Relaxed structures from a DFT study of IrCl3 adsorbed on Si-terminated IrSi(011) (axes b < a < c) precovered with 12.7 H per nm²

They can include metastable forms and reference structures, such as a clean host or a free molecule. Learned potentials proposed many of the starting structures, and made any amorphous part.

A slab (Cl3H20Ir49Si48), relaxed in rev-vdW-DF2 with the first 48 atoms held:
120
Lattice="13.176 0 0 -5.5698 11.9409 0 0 0 25" pbc="T T F"
Si 6.923 2.416 6
Si -0.296 2.818 6
Si 2.237 5.401 6
Si 8.194 5.803 6
Si -2.449 8.386 6
Si 3.507 8.788 6
Si 6.04 11.371 6
Si -1.179 11.774 6
Ir 0.398 0.6 6.788
Ir 4.62 2.107 6.788
Ir 8.888 3.585 6.788
Ir -0.066 5.092 6.788
Ir 4.201 6.571 6.788
Ir 8.423 8.078 6.788
Ir -0.485 9.556 6.788
Ir 3.737 11.063 6.788
Ir 6.696 0.194 7.05
Ir 10.963 1.672 7.05
Ir 2.009 3.179 7.05
Ir 6.277 4.657 7.05
Ir -2.677 6.164 7.05
Ir 1.59 7.643 7.05
Ir 5.812 9.15 7.05
Ir -3.096 10.628 7.05
Si 2.703 0.961 7.837
Si 8.66 1.364 7.837
Si 11.193 3.947 7.837
Si 3.973 4.349 7.837
Si 6.506 6.932 7.837
Si -0.713 7.334 7.837
Si 1.82 9.917 7.837
Si 7.777 10.319 7.837
Si 12.434 0.724 8.916
Si 5.215 1.126 8.916
Si 7.747 3.709 8.916
Si 0.528 4.111 8.916
Si 3.061 6.694 8.916
Si 9.018 7.096 8.916
Si -1.625 9.68 8.916
Si 4.331 10.082 8.916
Ir 10.131 0.415 9.704
Ir 1.222 1.894 9.704
Ir 5.444 3.401 9.704
Ir 9.712 4.879 9.704
Ir 0.758 6.386 9.704
Ir 5.025 7.864 9.704
Ir -3.929 9.371 9.704
Ir 0.339 10.849 9.704
Ir 2.411 8.901 9.884
Ir -2.271 11.891 9.902
Ir 7.512 1.474 9.976
Ir -1.371 2.963 9.961
Ir 2.819 4.468 9.978
Ir 7.116 5.949 9.957
Ir -1.874 7.467 9.952
Ir 6.622 10.458 9.959
Si 9.525 2.626 10.642
Si -1.201 5.27 10.637
Si 4.818 5.63 10.639
Si 7.292 8.249 10.632
Si 0.135 8.624 10.611
Si -4.539 11.598 10.619
Si 3.486 2.234 10.661
Si 2.607 11.175 10.688
Si -0.002 1.861 11.847
Si 5.964 2.261 11.838
Si 8.497 4.819 11.847
Si 1.234 5.247 11.842
Si 3.78 7.86 11.822
Si -3.465 8.236 11.849
Si -0.886 10.85 11.851
Si 5.032 11.244 11.869
Ir 6.184 4.556 12.448
Ir 1.449 7.572 12.418
Ir 10.867 1.578 12.523
Ir -2.735 6.019 12.527
Ir 5.767 9.021 12.493
Ir -3.202 10.557 12.47
Ir 6.627 0.059 12.587
Ir 4.021 1.146 12.65
Ir 8.196 2.527 12.634
Ir 1.95 3.04 12.569
Ir -0.704 4.028 12.621
Ir 3.49 5.575 12.623
Ir 7.78 7.002 12.642
Ir -1.216 8.538 12.594
Ir 7.3 11.517 12.606
Ir 3.124 10.05 12.665
Si 1.73 0.78 13.518
Si 4.253 3.4 13.458
Si 10.217 3.752 13.54
Si -0.476 6.4 13.502
Si 5.509 6.759 13.484
Si 8.013 9.376 13.521
Si 0.823 9.735 13.512
Si 8.924 0.376 13.592
H 6.495 4.506 14.008
H 1.653 7.598 13.998
H 11.09 1.512 14.103
H 1.766 3.228 14.142
H -2.865 6.21 14.106
H 5.585 9.251 14.065
H -2.96 10.504 14.05
H 6.388 0.289 14.151
H 8.148 2.831 14.217
H -0.428 4.146 14.202
H 8.106 7.118 14.215
H -1.243 8.848 14.173
H 7.294 11.854 14.181
H 2.897 5.912 14.392
H 1.648 0.807 15.008
H 10.089 3.847 15.021
H -0.289 6.334 14.979
H 8.167 9.307 15.001
H 0.726 9.738 14.999
H 9.093 0.306 15.075
Ir 4.242 6.277 15.316
Cl 3.553 8.486 15.435
Cl 4.485 3.858 15.604
Cl 5.313 6.565 17.32

A slab (Cl3H20Ir49Si48), relaxed in rev-vdW-DF2 with the first 48 atoms held:
120
Lattice="13.176 0 0 -5.5698 11.9409 0 0 0 25" pbc="T T F"
Si 6.923 2.416 6
Si -0.296 2.818 6
Si 2.237 5.401 6
Si 8.194 5.803 6
Si -2.449 8.386 6
Si 3.507 8.788 6
Si 6.04 11.371 6
Si -1.179 11.774 6
Ir 0.398 0.6 6.788
Ir 4.62 2.107 6.788
Ir 8.888 3.585 6.788
Ir -0.066 5.092 6.788
Ir 4.201 6.571 6.788
Ir 8.423 8.078 6.788
Ir -0.485 9.556 6.788
Ir 3.737 11.063 6.788
Ir 6.696 0.194 7.05
Ir 10.963 1.672 7.05
Ir 2.009 3.179 7.05
Ir 6.277 4.657 7.05
Ir -2.677 6.164 7.05
Ir 1.59 7.643 7.05
Ir 5.812 9.15 7.05
Ir -3.096 10.628 7.05
Si 2.703 0.961 7.837
Si 8.66 1.364 7.837
Si 11.193 3.947 7.837
Si 3.973 4.349 7.837
Si 6.506 6.932 7.837
Si -0.713 7.334 7.837
Si 1.82 9.917 7.837
Si 7.777 10.319 7.837
Si 12.434 0.724 8.916
Si 5.215 1.126 8.916
Si 7.747 3.709 8.916
Si 0.528 4.111 8.916
Si 3.061 6.694 8.916
Si 9.018 7.096 8.916
Si -1.625 9.68 8.916
Si 4.331 10.082 8.916
Ir 10.131 0.415 9.704
Ir 1.222 1.894 9.704
Ir 5.444 3.401 9.704
Ir 9.712 4.879 9.704
Ir 0.758 6.386 9.704
Ir 5.025 7.864 9.704
Ir -3.929 9.371 9.704
Ir 0.339 10.849 9.704
Ir 2.411 8.903 9.885
Ir 6.606 10.427 9.887
Ir 7.508 1.468 9.967
Ir -1.368 2.966 9.967
Ir 2.82 4.486 9.971
Ir 7.117 5.944 9.956
Ir -1.874 7.469 9.954
Ir -2.265 11.919 9.985
Si 3.484 2.273 10.646
Si 9.522 2.623 10.632
Si -1.202 5.272 10.636
Si 4.825 5.634 10.631
Si 7.304 8.246 10.622
Si 0.135 8.623 10.612
Si 2.616 11.178 10.69
Si -4.57 11.568 10.652
Si 5.95 2.217 11.832
Si 8.497 4.806 11.848
Si 1.236 5.257 11.839
Si 3.789 7.866 11.813
Si 0.028 1.869 11.86
Si -3.461 8.243 11.858
Si -0.894 10.821 11.869
Si 5.072 11.254 11.86
Ir 6.176 4.525 12.434
Ir 1.461 7.575 12.418
Ir 10.897 1.575 12.517
Ir 1.972 3.062 12.548
Ir -2.737 6.01 12.525
Ir 5.795 9.037 12.455
Ir 6.648 0.029 12.58
Ir 8.197 2.512 12.623
Ir -0.694 4.03 12.621
Ir 3.501 5.595 12.609
Ir 7.778 6.989 12.637
Ir -1.206 8.521 12.601
Ir -3.206 10.52 12.562
Ir 7.362 11.57 12.602
Ir 3.976 1.053 12.678
Ir 3.155 10.05 12.659
Si 4.234 3.414 13.411
Si 10.223 3.738 13.535
Si -0.47 6.39 13.506
Si 5.524 6.754 13.471
Si 8.015 9.373 13.517
Si 0.848 9.718 13.516
Si 8.953 0.376 13.579
Si 1.687 0.778 13.575
H 6.505 4.495 13.991
H 1.668 7.587 13.998
H 5.601 9.264 14.029
H 11.204 1.439 14.083
H 1.794 3.22 14.126
H -2.864 6.201 14.105
H -2.965 10.459 14.137
H 6.508 0.217 14.156
H 8.153 2.821 14.204
H -0.416 4.14 14.203
H 8.117 7.122 14.206
H -1.217 8.842 14.178
H 4.258 1.139 14.27
H 2.911 5.919 14.387
H 10.094 3.829 15.017
H -0.277 6.325 14.983
H 8.059 9.315 15.008
H 0.756 9.719 15.003
H 9.117 0.306 15.062
H 1.531 0.882 15.058
Ir 4.265 6.252 15.305
Cl 3.604 8.465 15.447
Cl 4.472 3.811 15.558
Cl 5.337 6.491 17.312

A slab (Cl3H20Ir49Si48), relaxed in rev-vdW-DF2 with the first 48 atoms held:
120
Lattice="13.176 0 0 -5.5698 11.9409 0 0 0 25" pbc="T T F"
Si 6.923 2.416 6
Si -0.296 2.818 6
Si 2.237 5.401 6
Si 8.194 5.803 6
Si -2.449 8.386 6
Si 3.507 8.788 6
Si 6.04 11.371 6
Si -1.179 11.774 6
Ir 0.398 0.6 6.788
Ir 4.62 2.107 6.788
Ir 8.888 3.585 6.788
Ir -0.066 5.092 6.788
Ir 4.201 6.571 6.788
Ir 8.423 8.078 6.788
Ir -0.485 9.556 6.788
Ir 3.737 11.063 6.788
Ir 6.696 0.194 7.05
Ir 10.963 1.672 7.05
Ir 2.009 3.179 7.05
Ir 6.277 4.657 7.05
Ir -2.677 6.164 7.05
Ir 1.59 7.643 7.05
Ir 5.812 9.15 7.05
Ir -3.096 10.628 7.05
Si 2.703 0.961 7.837
Si 8.66 1.364 7.837
Si 11.193 3.947 7.837
Si 3.973 4.349 7.837
Si 6.506 6.932 7.837
Si -0.713 7.334 7.837
Si 1.82 9.917 7.837
Si 7.777 10.319 7.837
Si 12.434 0.724 8.916
Si 5.215 1.126 8.916
Si 7.747 3.709 8.916
Si 0.528 4.111 8.916
Si 3.061 6.694 8.916
Si 9.018 7.096 8.916
Si -1.625 9.68 8.916
Si 4.331 10.082 8.916
Ir 10.131 0.415 9.704
Ir 1.222 1.894 9.704
Ir 5.444 3.401 9.704
Ir 9.712 4.879 9.704
Ir 0.758 6.386 9.704
Ir 5.025 7.864 9.704
Ir -3.929 9.371 9.704
Ir 0.339 10.849 9.704
Ir -1.892 7.439 9.886
Ir 2.399 8.9 9.89
Ir 7.512 1.471 9.971
Ir -1.37 2.958 9.96
Ir 2.818 4.486 9.97
Ir 7.116 5.947 9.954
Ir 6.624 10.456 9.96
Ir -2.247 11.928 9.986
Si 3.486 2.282 10.639
Si 9.526 2.623 10.641
Si -1.192 5.267 10.62
Si 4.823 5.636 10.633
Si 7.297 8.248 10.634
Si 0.1 8.605 10.623
Si -4.532 11.585 10.632
Si 2.607 11.171 10.7
Si 5.963 2.233 11.829
Si 8.492 4.811 11.841
Si 1.234 5.25 11.838
Si 3.78 7.87 11.819
Si -0.001 1.847 11.851
Si -3.443 8.254 11.851
Si -0.859 10.841 11.875
Si 5.032 11.237 11.871
Ir 6.175 4.537 12.442
Ir 1.456 7.564 12.43
Ir 10.871 1.574 12.525
Ir 1.956 3.035 12.542
Ir -2.717 6.033 12.47
Ir 5.773 9.015 12.498
Ir -3.182 10.523 12.535
Ir 6.661 0.056 12.599
Ir 8.201 2.531 12.635
Ir -0.697 4.026 12.614
Ir 3.493 5.585 12.609
Ir 7.786 6.989 12.635
Ir -1.156 8.582 12.577
Ir 7.304 11.503 12.609
Ir 3.994 1.065 12.666
Ir 3.125 10.042 12.682
Si 4.23 3.416 13.407
Si 1.726 0.757 13.546
Si 10.227 3.76 13.523
Si -0.471 6.408 13.475
Si 5.516 6.753 13.478
Si 8.027 9.359 13.53
Si 0.796 9.728 13.543
Si 8.941 0.375 13.599
H 6.497 4.5 14.001
H 1.668 7.587 14.009
H 11.102 1.518 14.105
H 1.784 3.208 14.119
H -2.847 6.236 14.05
H 5.59 9.239 14.07
H -2.865 10.395 14.099
H 6.508 0.227 14.177
H 8.156 2.833 14.218
H -0.416 4.151 14.195
H 8.111 7.101 14.209
H 7.278 11.826 14.187
H 4.283 1.161 14.256
H 2.897 5.914 14.385
H 1.583 0.852 15.027
H 10.091 3.888 15.001
H -0.354 6.365 14.963
H 8.146 9.279 15.013
H 0.683 9.729 15.035
H 9.112 0.308 15.081
Ir 4.248 6.239 15.306
Cl 3.574 8.447 15.462
Cl 4.458 3.801 15.557
Cl 5.309 6.478 17.321

A slab (Cl3H20Ir49Si48), relaxed in rev-vdW-DF2 with the first 48 atoms held:
120
Lattice="13.176 0 0 -5.5698 11.9409 0 0 0 25" pbc="T T F"
Si 6.923 2.416 6
Si -0.296 2.818 6
Si 2.237 5.401 6
Si 8.194 5.803 6
Si -2.449 8.386 6
Si 3.507 8.788 6
Si 6.04 11.371 6
Si -1.179 11.774 6
Ir 0.398 0.6 6.788
Ir 4.62 2.107 6.788
Ir 8.888 3.585 6.788
Ir -0.066 5.092 6.788
Ir 4.201 6.571 6.788
Ir 8.423 8.078 6.788
Ir -0.485 9.556 6.788
Ir 3.737 11.063 6.788
Ir 6.696 0.194 7.05
Ir 10.963 1.672 7.05
Ir 2.009 3.179 7.05
Ir 6.277 4.657 7.05
Ir -2.677 6.164 7.05
Ir 1.59 7.643 7.05
Ir 5.812 9.15 7.05
Ir -3.096 10.628 7.05
Si 2.703 0.961 7.837
Si 8.66 1.364 7.837
Si 11.193 3.947 7.837
Si 3.973 4.349 7.837
Si 6.506 6.932 7.837
Si -0.713 7.334 7.837
Si 1.82 9.917 7.837
Si 7.777 10.319 7.837
Si 12.434 0.724 8.916
Si 5.215 1.126 8.916
Si 7.747 3.709 8.916
Si 0.528 4.111 8.916
Si 3.061 6.694 8.916
Si 9.018 7.096 8.916
Si -1.625 9.68 8.916
Si 4.331 10.082 8.916
Ir 10.131 0.415 9.704
Ir 1.222 1.894 9.704
Ir 5.444 3.401 9.704
Ir 9.712 4.879 9.704
Ir 0.758 6.386 9.704
Ir 5.025 7.864 9.704
Ir -3.929 9.371 9.704
Ir 0.339 10.849 9.704
Ir 7.502 1.487 9.948
Ir 2.804 4.471 9.923
Ir 6.622 10.454 9.95
Ir -1.377 2.952 9.956
Ir 7.11 5.943 9.951
Ir -1.873 7.463 9.956
Ir 2.429 8.926 9.965
Ir -2.256 11.907 9.964
Si 3.49 2.271 10.606
Si 9.518 2.63 10.634
Si -1.2 5.263 10.636
Si 4.812 5.613 10.645
Si 7.291 8.244 10.64
Si 0.147 8.594 10.634
Si 2.602 11.231 10.64
Si -4.535 11.578 10.633
Si -0.039 1.823 11.835
Si 5.941 2.233 11.829
Si 8.452 4.813 11.846
Si 1.245 5.248 11.848
Si 5.021 11.209 11.846
Si 3.8 7.817 11.869
Si -3.469 8.213 11.856
Si -0.9 10.77 11.855
Ir 1.954 3.012 12.443
Ir 6.107 4.553 12.389
Ir 6.634 0.023 12.524
Ir 10.834 1.551 12.514
Ir -2.743 5.991 12.515
Ir 1.484 7.516 12.533
Ir 5.765 9.004 12.498
Ir -3.224 10.498 12.529
Ir 3.968 1.004 12.621
Ir 8.161 2.545 12.608
Ir -0.709 3.995 12.606
Ir 3.543 5.585 12.614
Ir 7.755 6.966 12.635
Ir -1.206 8.493 12.608
Ir 3.09 9.971 12.62
Ir 7.286 11.498 12.605
Si 4.197 3.285 13.364
Si 8.881 0.394 13.538
Si 1.703 0.753 13.52
Si 10.199 3.734 13.532
Si -0.475 6.345 13.53
Si 8.002 9.337 13.531
Si 0.837 9.693 13.542
Si 5.529 6.736 13.639
H 1.848 3.265 14.023
H 6.496 0.219 14.103
H 11.067 1.502 14.093
H -2.875 6.178 14.095
H 1.788 7.384 14.098
H 5.625 9.292 14.057
H -2.984 10.451 14.107
H 4.265 1.126 14.214
H 8.039 2.964 14.163
H -0.406 4.098 14.185
H 8.117 7.112 14.192
H -1.234 8.799 14.19
H 3.389 10.082 14.199
H 7.247 11.806 14.186
Ir 4.874 4.745 14.896
H 9.016 0.316 15.02
H 1.572 0.888 14.997
H 10.076 3.815 15.014
H -0.35 6.265 15.012
H 8.117 9.26 15.014
H 0.696 9.788 15.022
Cl 5.523 7.3 15.739
Cl 2.927 4.923 16.118
Cl 6.406 3.672 16.2
